Computed values

La2Cu4AgGe3 (P-4m2) was studied in r2SCAN meta-GGA, where its reflectance at a wavelength of 450 nm equals 47 %, its reflectance at a wavelength of 550 nm equals 47 %, its reflectance at a wavelength of 633 nm equals 51 % and its reflectance at a wavelength of 650 nm equals 52 %.
Within r2SCAN meta-GGA, YCuAs2 (I4/mmm) is found to have a reflectance at a wavelength of 450 nm of 44 %, a reflectance at a wavelength of 550 nm of 44 %, a reflectance at a wavelength of 633 nm of 49 % and a reflectance at a wavelength of 650 nm of 50 %.
Within r2SCAN meta-GGA, Au2Zn2Al (Pmmn) is found to have a reflectance at a wavelength of 450 nm of 57 %, a reflectance at a wavelength of 550 nm of 75 %, a reflectance at a wavelength of 633 nm of 81 % and a reflectance at a wavelength of 650 nm of 82 %.
Within r2SCAN meta-GGA, Th2In (I4/mcm) is found to have a reflectance at a wavelength of 450 nm of 69 %, a reflectance at a wavelength of 550 nm of 70 %, a reflectance at a wavelength of 633 nm of 68 % and a reflectance at a wavelength of 650 nm of 68 %.